V3Fe2 [P4/mmm] by r2SCAN → absorption of a small sphere in water (400 to 700 nm) 11 μm²/μm³, absorption of a small sphere in water (700 to 1350 nm) 4.9 μm²/μm³
Au₂GdO₄ [#15] by r2SCAN → volume 13.2 Å³/atom
IO₆Rb₅ [#12] by r2SCAN → mean Bader charge (Rb) 0.84 e, mean Bader charge (I) 3.51 e, mean Bader charge (O) -1.29 e
Ca₅LaMg₄ [#123] by r2SCAN → electrons per atom (filled shells, La 5d) 2.6, band centre from the Fermi level (filled shells, La 5d) -0.73 eV, electrons per atom (filled shells, La 4f) 0.1, band centre from the Fermi level (filled shells, La 4f) -0.39 eV
KPdCmO₃ [#12] by r2SCAN → electron mass (along b) 0.19 m_e, electron mass (along a) 9.6 m_e, electron mass (normal to the ab plane) 37 m_e
C4H5N5O4 [Pc] by r2SCAN+rVV10 → electron density of states mass 7.5 m_e, effective density of conduction states at 300 K 5.2e+20 per cm³, distance to the next conduction band 0.05 eV, hole mass 2.9 m_e, hole density of states mass 2.7 m_e, effective density of valence states at 300 K 1.1e+20 per cm³
Hg2As3Br [C2/c] by r2SCAN+rVV10 → gap slope with pressure -10.7 meV/GPa, computed gap slope with log volume 0.48 eV, computed least direct gap slope with log volume -1.43 eV, hydrostatic bulk modulus 45.3 GPa
Au₂InLaSn [#129] by r2SCAN → colour CIELAB (L*) 77, colour CIELAB (a*) 2, colour CIELAB (b*) 1, colour CIELAB (C*) 2
Al₂Ni₉Pd [#123] by r2SCAN → electrons per atom (filled shells, Ni 3d) 8.8, band centre from the Fermi level (filled shells, Ni 3d) -2.09 eV, electrons per atom (filled shells, Pd 4d) 9.3, band centre from the Fermi level (filled shells, Pd 4d) -3.67 eV, electrons per atom (filled shells, Al 3p) 2.5, band centre from the Fermi level (filled shells, Al 3p) -4.38 eV
Ac₂Br₂MgN₂ [#139] by r2SCAN+rVV10 shifted to the HSE06 gap → computed onset above band gap 1.54 eV, onset of direct absorption at 10 per μm 3.82 eV, direct absorption at 589 nm 0.00 per μm, efficiency of an ideal solar cell 0.5 μm thick by direct absorption 2.7 %
TmNiSn [Pnma] by r2SCAN → volume 19.5 Å³/atom
AsBBaS₄ [#62] by r2SCAN+rVV10 shifted to the HSE06 gap → onset of direct absorption at 1 per μm 3.51 eV, computed onset above band gap 0.17 eV, onset of direct absorption at 10 per μm 3.61 eV, direct absorption at 589 nm 0.00 per μm, efficiency of an ideal solar cell 0.5 μm thick by direct absorption 1.3 %
Cu₂RuTi₃ [#123] by r2SCAN → magnetic moment 0.21 μB/atom
CsNiO₂ [#15] by r2SCAN+U → hole mass (along c) 2.4 m_e, hole mass (normal to the bc plane) 20 m_e
Cl₆InLaPb [#163] by r2SCAN shifted to the HSE06 gap + spin-orbit coupling → refractive index at 589 nm (across c) 1.96, refractive index at 589 nm (along c) 1.91
C6H8AgIN2 [P-1] by r2SCAN+rVV10 → mean Bader charge (Ag) 0.36 e, mean Bader charge (C) 0.22 e, mean Bader charge (N) -1.21 e, mean Bader charge (H) 0.15 e, mean Bader charge (I) -0.42 e